r2SCAN+rVV10 run on β-Si3N4(0001) surface with 6.0 NH2/nm² and 6.0 NH/nm², reaction N-H* + SiMe3(NC4H8) → N-SiMe3* + pyrrolidine (first ligand exchange), A = 1.50 nm² per surface cell finished: zero-point energy correction to the activation energy from the adsorbed state = -0.03 eV, ZPE(TS) − ZPE(separated reactants) = -0.03 eV, ZPE shift of the initial-state adsorption energy (before reaction) = 0.00 eV, ΔZPE of reaction (separated reactants → separated products) = 0.04 eV
r2SCAN+rVV10 run on amorphous SiO2 with 4.1 OH/nm², reaction O-H* + (O)2MoCl3* → (O)3MoCl2* + HCl (later ligand exchange; following O-H* + MoCl5 → O-MoCl4* + HCl and then O-H* + O-MoCl4* → (O)2MoCl3* + HCl; the grafted Mo is bonded to two O of the surface), A = 1.45 nm² per surface cell (remark: one patch of a glass that a learned potential made) finished: zero-point correction to the activation barrier = -0.11 eV, ΔZPE of reaction (to separated products) = -0.14 eV
r2SCAN+rVV10 run on hydroxylated β-Ga2O3(010) surface (5.8 terminal OH nm⁻², 5.8 bridging OH nm⁻²), reaction O-H* + SnMe(NMe2)3 → O-SnMe(NMe2)2* + HNMe2 (first ligand exchange), A = 1.37 nm² per surface cell finished: zero-point energy correction to the activation energy from the adsorbed state = -0.06 eV, ZPE(TS) − ZPE(separated reactants) = -0.05 eV, ZPE shift of the initial-state adsorption energy (before reaction) = 0.00 eV, ΔZPE of reaction (separated reactants → separated products) = 0.03 eV
r2SCAN+rVV10 run on (2×1) Si(001) at zero adsorbate coverage, reaction SiH3Cl(g) → SiH2Cl* + H* (dissociative adsorption) at facing atoms of two dimer rows (bare Si and bare Si), in-plane supercell area of 2.36 nm² finished: zero-point energy correction to the activation barrier from the adsorbed state = -0.02 eV, ΔZPE (separated reactants → transition state) = 0.00 eV, ZPE(adsorbed pre-reaction complex) − ZPE(separated reactants) = 0.02 eV, zero-point correction to the reaction energy (from the separated reactants to the product) = 0.03 eV
r2SCAN+rVV10 run on H-covered 4H-SiC(0001) with bilayer steps, apart from the reacting sites, reaction SiH2Cl2(g) → SiHCl2* + H* (dissociative adsorption; SiHCl2 goes to the C atom and H to the Si atom) at an atom of a step's edge and the lower terrace's nearest (bare C and bare Si), A = 2.62 nm² per surface cell finished: zero-point energy correction to the activation energy from the adsorbed state = -0.01 eV, ZPE(TS) − ZPE(separated reactants) = 0.00 eV, ZPE shift of the initial-state adsorption energy (before reaction) = 0.00 eV, change in the product's energy relative to the separated reactants on including ZPE = 0.10 eV
r2SCAN+rVV10 run on Si0.5Ge0.5(100)-(2×1):H (one H per dimer atom), etch step (*Si)2SiF2 + HF(g) → (*Si)SiF3 + *SiH (HF breaking the Si-Si back bond; once the site has reacted with 1 HF), initial d(Si–F) = 1.60 and 1.61 Å, d(Si–Si) = 2.34 and 2.35 Å at the reacting Si, 2.35 Å bond cleaved, 1.22 nm² supercell (remark: one random arrangement of the alloy) finished: ZPE correction to the activation energy from the adsorbed state = -0.13 eV, ΔZPE (separated reactants → TS) = -0.07 eV, zero-point energy term in the adsorption energy of the pre-reaction complex = 0.06 eV, zero-point term in the energy of reaction, referenced to the separated reactants = 0.03 eV
r2SCAN+rVV10 run on strained Si0.75Ge0.25(001)-(2×1):H, lattice-matched in plane to Si (−1.0%), with the reaction site excluded from the H coverage, reaction SiH2Cl2(g) → SiH2Cl* + Cl* (dissociative adsorption) at the two atoms of one dimer (bare Si and bare Si), A = 2.36 nm² per surface cell (remark: one random arrangement of the alloy) finished: zero-point energy correction to the activation energy from the adsorbed state = -0.01 eV, ZPE(TS) − ZPE(separated reactants) = 0.00 eV, ZPE shift of the initial-state adsorption energy (before reaction) = 0.01 eV, change in the product's energy relative to the separated reactants on including ZPE = 0.02 eV
r2SCAN+rVV10 run on Ru(0001), with a quarter layer of O in hcp hollows (2×2), reaction Ru(dmbd)(CO)3 → Ru(dmbd)(CO)2* + CO* (dissociative adsorption; dmbd = 2,3-dimethylbutadiene), 1.01 nm² cell finished: zero-point energy correction to the activation energy from the adsorbed state = -0.04 eV, ZPE(TS) − ZPE(separated reactants) = -0.05 eV, ZPE shift of the initial-state adsorption energy (before reaction) = -0.01 eV, change in the product's energy relative to the separated reactants on including ZPE = -0.01 eV